{"formula": "wurtzite AlN with Mg on 25% of the cation sites and Ta on 12.5% of the cation sites", "case": "(0001) film at -3% biaxial strain, one quasi-random Al30Mg12Ta6N48 cell", "xc": "DFT (LDA)", "remark": "the same calculation in r2SCAN+rVV10 missed its lab check", "squared thickness-mode coupling factor k_t² [%]": 6.7}
{"formula": "zinc-blende InAs", "case": "H_As, defect charge +2, off-center H resembling an interstitial next to a vacancy, scattering by free carriers excluded, 1e20 defects per cm³", "xc": "HSE06 (partly with r2SCAN force constants) + T-matrix and Boltzmann transport", "remark": "the same calculation in r2SCAN missed its lab check on dopants that give free carriers; the defect's scattering is probably a little low", "κL at 200 K [W/(m K)]": 12.4, "κL at 400 K [W/(m K)]": 7.60, "κL at 600 K [W/(m K)]": 5.59}
{"formula": "amorphous In-Ga-Zn oxide (In:Ga:Zn = 1:3:6)", "case": "O atom (bonded to 1 Ga and 3 Zn; 3.95 Å from the defect) at an O vacancy holding one H (charge -1; as H on metal; the missing O was bonded to 2 Ga and 2 Zn; nearest metals Ga at 1.3 Å, Zn at 1.8 Å, Zn at 2.0 Å, Zn at 3.1 Å and Ga at 3.6 Å)", "xc": "LAK on r2SCAN geometries", "remark": "such values missed their lab check; a learned potential made the glass; metals trap two of the electrons, and in HSE06 such forms are almost never as stable as charge +1; includes a lasting rearrangement of the glass", "NQCC C_Q for ¹⁷O [MHz]": -2.47}
{"formula": "the reaction Rh(CH3CH(CH2)CH3)* → Rh* + CH3CH(CH2)CH3* on Al/Rh-terminated RhAl(110)", "xc": "rev-vdW-DF2", "remark": "this method missed its lab check", "activation barrier relative to the adsorbed reactant [eV]": 0.89}
{"formula": "amorphous InGaZnO4 (cooled at 3 K/ps)", "case": "O atom (neighbours Ga at 1.82 Å (which has 3 O), Zn at 1.89 Å (4 O), In at 2.18 Å (6 O); 3.0 Å from the defect) at an O vacancy holding one H (charge 0; as H on metal; the missing O was bonded to 1 In, 1 Ga and 2 Zn; nearest metals Ga at 1.8 Å, Zn at 2.1 Å, In at 2.4 Å, Zn at 2.5 Å and Ga at 3.5 Å)", "xc": "DFT (r2SCAN)", "remark": "not checked against measurements; a learned potential made the glass; it may ionize in a larger cell; this form is never the stable one in HSE06", "¹⁷O isotropic hfcc [MHz]": -45.7, "smallest-magnitude principal value of the ¹⁷O hyperfine tensor [MHz]": -33.3, "intermediate-magnitude ¹⁷O A-tensor principal component [MHz]": -33.8, "oxygen-17 principal hyperfine parameter A of largest magnitude [MHz]": -70.0}
{"formula": "TaC", "sg": "Fm-3m", "case": "random distribution of Al on the Ta sublattice, mean over directions with stationary atoms, defect-to-lattice-site ratio 2.9:100, or 6% of the tantalum positions", "xc": "PBEsol + Kubo-Greenwood", "remark": "not checked against measurements; over 15% unsure, as the sampled cells differ", "residual resistivity ρ0 [μΩ cm]": 12.2, "residual electrical resistivity normalized by defect concentration [μΩ cm per % of sites]": 4.2}
{"formula": "butanal adsorbed on bare β-Mo2N(001)", "case": "coverage 0.69 × 10¹⁴ cm⁻², molecular state", "xc": "r2SCAN+rVV10", "remark": "this method missed its lab check; the surface is metastable, as it has a lower form", "adsorbate binding energy Eb (more negative = stronger binding) [eV]": -2.41}
{"formula": "abstraction reaction InCl3 + H → InCl2 + HCl in the gas phase", "xc": "CCSD(T)//ωB97X-D3(BJ)", "remark": "the same calculation in ωB97M-V missed its lab check on activation energies; its basis overbinds saddles with such heavy atoms, so the barrier is probably too low", "activation enthalpy at 298 K relative to the separated reactants on the doublet surface [kJ/mol]": 4.0}
{"formula": "water attack facilitated by NH3(aq) on the SiN_x model cluster SiF3-NHSiH3 with rupture of the Si–N bond", "case": "plus 3 explicit H2O, etchant conc. 1 M, proceeding associatively", "xc": "ωB97M-V/C-PCM//B3LYP-D4", "remark": "this method missed its lab check", "G_rel of the reactant complex (RC) at 25 °C, with the infinitely separated reactants set to zero [kJ/mol]": 30.3, "free energy of intermediate 1 (adduct) at 25 °C with respect to the separated reactants [kJ/mol]": 12.6, "Gibbs free energy of the second intermediate (adduct) relative to the separated reactants at 25 °C [kJ/mol]": -30.5, "ΔG‡ for H transfer via TS3 measured from the separated reactants at 25 °C [kJ/mol]": -1.0, "G_rel of the 3rd intermediate (adduct, T = 25 °C, zero at isolated reactants) [kJ/mol]": -9.5, "ΔG for forming the fourth intermediate, an adduct, from the isolated reactants at 25 °C [kJ/mol]": -0.5}
{"formula": "reaction RuO(dmpd)* → RuO* + dmpd* on Ru(10-15)", "case": "dmpd: 2,4-dimethylpentadienyl", "xc": "r2SCAN+rVV10//rev-vdW-DF2", "remark": "this method puts whole depositions too far uphill", "surface reaction energy ΔE, each adsorbate in its own cell [eV]": -0.92}
{"formula": "B2* on Al/Ir-terminated IrAl(110)", "xc": "optB88-vdW//rev-vdW-DF2", "remark": "the same calculation in rev-vdW-DF2 missed its lab check", "E_f (vs. BH3(g), H2(g)) [eV]": -0.87}
{"formula": "EtSH adsorbed on bare β-Si3N4(0001)", "case": "coverage 0.67 per nm², reacted: split into C2H5S (on N and Si) and H (on Si), 1 S-H bond opened", "xc": "ωB97M-V//r2SCAN+rVV10", "remark": "not checked against measurements; the surface is metastable, as it has a lower form; other products may be lower", "ΔE_ads, reactive, from the gas phase (exothermic < 0) [eV]": -3.30}
{"formula": "a bilayer of α-In2Se3-type In2S3 (fourfold side up) on α-In2Se3-type In2S3 (fourfold side down) in AbBcA BaCcB stacking", "case": "sites lettered from the bottom, anions in capitals, in an applied vertical field D/ε0, positive upward, atoms held fixed, steps are vacuum above minus below, without the applied field's own drop", "xc": "HSE06 on r2SCAN+rVV10 geometries", "remark": "not checked against measurements", "potential step ΔV under a vertical field of -2 V/nm [mV]": -3063.2, "potential step ΔV under a vertical field of 0 V/nm [mV]": -9.8, "potential step ΔV under a vertical field of 2 V/nm [mV]": 3044.2}
{"formula": "the gas-phase dissociation Mo(CO)5(CNMe) → Mo(CO)4(CNMe) + CO", "case": "CNMe: methyl isocyanide", "xc": "B2GP-PLYP-D3(BJ)//ωB97X-D3(BJ)", "remark": "not checked against measurements", "bond dissociation energy (BDE) at 0 K [eV]": 1.75}
{"formula": "gas-phase reaction SiI3N(C(CH3)(NCH3))(CH3) → SiI2N(C(CH3)(NCH3))(CH3) + I", "xc": "a collision-limit estimate on PBE0-D3(BJ) with Lindemann falloff", "remark": "not checked against measurements", "log10(k_max / s⁻¹) at 300 °C in 100 Pa N2, with k_max an upper bound on the rate constant": -6.4}
{"formula": "α-Al2O3", "sg": "R-3c", "case": "interstitial Si, charge +4", "xc": "DFT (r2SCAN)", "smallest eigenvalue of the on-site force-constant matrix of Si [eV/Å²]": 32.2, "on-site force constant of Si along the intermediate principal axis [eV/Å²]": 32.2, "Si self-force constant along the stiffest principal axis [eV/Å²]": 50.3}
{"formula": "L21 Cu2ZrAl", "xc": "DFT (r2SCAN)", "remark": "not checked against measurements", "ρλ at constant λ [×10⁻¹⁶ Ω m²]": 12.3}
{"formula": "O vacancy near the interface of SiO2 on polar Al0.25Ga0.75N surfaces", "case": "1.0 Å into the amorphous SiO2 from interface 1, the metal face, (0001), of Al0.25Ga0.75N against SiO2, total charge 0, reaction: the O vacancy + H2 → 2 H on its cations", "xc": "HISS + transition-state theory with a kT/h prefactor", "remark": "one path at one site in one model; the reactants have a lower arrangement; not checked against measurements", "log₁₀ of the forward reaction rate (s⁻¹) including zero-point energy at 125 °C": 5.9, "log₁₀ of the forward reaction rate (s⁻¹) including zero-point energy at 400 °C": 9.0}
{"formula": "clean (110) surface of molybdenum", "case": "C atom (bonded to H, O and C, and to 2 Mo of the surface) of intact adsorbed MeCHO, 0.89 nm⁻² coverage", "xc": "r2SCAN+rVV10", "interatomic distance between bonded C and H atoms [Å]": 1.16, "interatomic distance between bonded C and O atoms [Å]": 1.43, "carbon–carbon bond length [Å]": 1.52, "d_min(C_ads–Mo_surf) [Å]": 2.32, "d_max(C–Mo_surf) [Å]": 2.47, "height above the topmost non-hydrogen atom of the adsorbate-free surface [Å]": 1.8}
{"formula": "clean TiN(100)", "case": "surface N atom (bonded to 5 Ti, and to Al of the adsorbate; 0.1 Å above the adsorbate-free surface's top heavy atom) beside intact adsorbed AlMe2Cl, 0.86 nm⁻² coverage", "xc": "r2SCAN on r2SCAN+rVV10 geometries", "Bader effective charge of nitrogen in the ground state [e]": -2.02, "Bader charge of N with the core hole (hole charge included) [e]": -1.64}
{"formula": "amorphous 2:1:1 indium-gallium-zinc oxide", "case": "O atom (bonded to 1 In, 1 Ga and 1 Zn; 2.75 Å from the defect) at interstitial H (charge +1; as a hydroxyl; nearest metals In at 2.6 Å, Ga at 2.6 Å, In at 2.7 Å, Ga at 2.8 Å and In at 2.8 Å)", "xc": "HSE06 on r2SCAN geometries", "remark": "such values missed their lab check; a learned potential made the glass", "NQCC C_Q for ¹⁷O [MHz]": 5.42}
{"formula": "a-MoO3 with 4.1 OH/nm² (Mo native oxide model)", "case": "reaction O-[C6H11]* + HfCl4 → O-HfCl3* + [C6H11]Cl at a full inhibitor layer of 3-hexyne (bound by hexyne + H* → C6H11*; 2.7 per nm²), in-plane cell area 1.46 nm²", "xc": "optB88-vdW//r2SCAN+rVV10", "remark": "not checked against measurements; from a constrained structure, not a true saddle; its electronic state is in doubt; one patch of a glass that a learned potential made; other bonds change too", "transition-state energy referenced to the reactants at infinite separation [eV]": -0.18, "transition-state energy relative to the adsorbed state [eV]": 0.86}
{"formula": "CHOH(ads) → HCO(ads) + H(ads) on Si-terminated NbSi2(10-12)", "xc": "optB88-vdW//rev-vdW-DF2", "remark": "not checked against measurements; the surface itself rearranges", "surface reaction energy ΔE, each adsorbate in its own cell [eV]": -0.71}
{"formula": "polar orthorhombic (Pca21) ZrO2 with Tb on 6.25% of the cation sites and compensating vacancies on 1.56% of the O sites", "case": "fully relaxed, single Zr30Tb2O63 SQS", "xc": "hybrid DFT (HSE06)", "remark": "not checked against measurements; 4f levels left out", "computed E_gap (counting any defect levels) [eV]": 5.11}